formula & system & method & out-of-plane translational kinetic energy of the MoCl group at time 148.44 fs [eV] & out-of-plane translational kinetic energy of the MoCl group at time 197.56 fs [eV] & out-of-plane translational kinetic energy of the MoCl group at time 255.61 fs [eV] \\
\hline
initially bare Mo(110), then modified (added Cl: 7.2 per nm²) & recoil ejection of MoCl from the surface, kick along the outward normal to the group MoCl as a whole with ligands that it shared with its neighbours, which has 10 Mo-Mo, 1 Mo-Cl and 2 Cl-Mo bonds to the surface and whose Mo lies 1.90 Å below the highest atom, 0.84 nm² cell at 0 K, one trajectory after a recoil of 10.42 eV & r2SCAN molecular dynamics & 1.08 & 0.57 & 0.35 \\